{"formula": "tetragonal ZnNaAgSiTe4", "sg": "I-4, tetragonal", "case": "at the lattice parameters of AgCuZnSiTe4", "xc": "PET-MAD-S 1.6 (machine-learned potential)", "C11 [GPa]": 66.64, "C12 [GPa]": 52.82, "C13 [GPa]": 57.56, "C33 [GPa]": 73.84, "C44 [GPa]": -55.56}
{"formula": "trigonal RuTiBaO6", "sg": "P-31m, trigonal", "xc": "SevenNet-0 (machine-learned potential)", "aggregate shear-wave velocity VS [km/s]": 2.178, "Debye temperature from elastic wave velocities [K]": 292.9}
{"formula": "PdAl2", "sg": "Fm-3m", "case": "at 16 GPa", "xc": "MS-B86bl", "volume [Å³ per atom]": 15.5}
{"formula": "trigonal IrPtCo8", "sg": "P3m1, trigonal", "xc": "mTASK", "net magnetization [μ_B/atom]": 1.59}
{"formula": "tetragonal ScCs2I5", "sg": "P4/mmm, tetragonal", "case": "uniaxial strain ε = +0.75% along [001]", "xc": "MS-PBEl", "remark": "doubtful", "mh* (harmonic average over directions) [mₑ]": 1.245}
{"formula": "tetragonal CuCaAsF", "sg": "P4/nmm, tetragonal", "case": "at the lattice parameters of SrCuAsF", "xc": "HSEsol", "calculated band gap Eg [eV]": 0.00}
{"formula": "monoclinic AgKRbP", "sg": "P2_1/m, monoclinic", "xc": "TPSSh", "calculated minimum direct energy gap [eV]": 1.817}
{"formula": "tetragonal Cr7Mo", "sg": "I4/mmm, tetragonal", "case": "at p = 6 GPa", "xc": "MACE-MPA-0 (machine-learned potential)", "volume [Å³ per atom]": 12.1}